Computed values

At the r²SCAN+rVV10 level, a perovskite (SrHfO3)_8 cell with Ga occupying 1 and Nb occupying 1 of the Hf positions (lowest-energy configuration found, zero stress, space group P-1, pseudocubic axes with a ≤ b ≤ c) (remark: this method missed its lab check) shows a soft-mode frequency along a of 251 cm-1, a soft-mode frequency along b of 187 cm-1, a soft-mode frequency along c of 194 cm-1, a soft-mode share of the ionic permittivity along a of 0.10, a soft-mode share of the ionic permittivity along b of 0.13 and a soft-mode share of the ionic permittivity along c of 0.14.

At the LDA level, anatase TiO2:Mg,Ta (2 Mg and 4 Ta at Ti sites, 12-formula-unit cell) (lowest-energy config. found, stress = 0, SG P-1, ideal anatase axes, a ≤ b) (remark: the same calculation in r2SCAN+rVV10 missed its lab check) shows a soft-mode frequency along a of 122 cm-1, a soft-mode frequency along b of 257 cm-1, a soft-mode frequency along c of 342 cm-1, a soft-mode share of the ionic permittivity along a of 0.12, a soft-mode share of the ionic permittivity along b of 0.24 and a soft-mode share of the ionic permittivity along c of 0.10.